rhombohedral Na2 O8 Ti3 Zn1 in R3m by hybrid DFT (HSE06) → computed least direct gap 4.25 eV, computed band gap with spin-orbit coupling 4.24 eV